amorphous InGaZnO_x (In/Ga/Zn molar ratio 3/1/2), O atom (bonded to 2 In and 1 Ga; to 1 In, 1 Ga and 1 Zn without the defect; 2.64 Å from the defect) at interstitial H (charge -1; as H on metal; nearest metals Zn at 1.7 Å, In at 1.9 Å, Ga at 2.4 Å, Zn at 3.2 Å and In at 3.3 Å); LAK on r2SCAN geometries (remark: such values missed their lab check; a learned potential made the glass; usually not the lowest form at this charge); C_Q(¹⁷O): 4.65 MHz
a-InGaZnO4, O atom (bonded to 2 In and 1 Zn; to 2 In, 1 Ga and 1 Zn without the defect; 3.70 Å from the defect) at interstitial H (charge +1; as a hydroxyl; nearest metals Ga at 2.6 Å, In at 2.6 Å, Zn at 2.6 Å, Zn at 2.9 Å and Ga at 3.2 Å); r²SCAN (remark: such values missed their lab check; a learned potential made the glass; includes a lasting rearrangement of the glass); C_Q(¹⁷O): 3.24 MHz; η (EFG): 0.65
one Au atom on defect-free freestanding single-layer 1T-TiS2, adsorbed state, relaxed; r2SCAN+rVV10; net Bader charge of Au: 0.12 e; Hirshfeld spin moment of Au: 0.00 Bohr magnetons; total magnetic moment: 0 Bohr magnetons; shortest Au-S distance: 2.24 angstrom; shortest Au-Ti distance: 2.68 angstrom
amorphous SiO2 network averaging 1/6 OH group per Si atom (model stoichiometry Si36O75H6), reaction Si-O + H2O → Si-OH + H-O of one molecule with one Si-O bond, for one representative 1.62 Å Si–O bond, attacked Si coordinated by 4 O, leaving O by 2 Si, Si–O–Si angle 131°; transition-state theory on r2SCAN+rVV10 (remark: not checked against measurements; the glass is a bond-switching model; no tunnelling or back reaction); lg A at 25 °C (prefactor A in s⁻¹, incl. ZPVE contribution): 13.2; base-10 logarithm of the unimolecular rate constant in s⁻¹ for reaction of the pre-reactive complex at 400 °C: 1.5; log10 per-bond rate (s⁻¹, equilibrated with 1 bar of gas, 400 °C): -4.3; lg A at 400 °C (prefactor A in s⁻¹, incl. ZPVE contribution): 12.3; base-10 logarithm of the unimolecular rate constant in s⁻¹ for reaction of the pre-reactive complex at 900 °C: 5.8; log10 per-bond rate (s⁻¹, equilibrated with 1 bar of gas, 900 °C): -0.5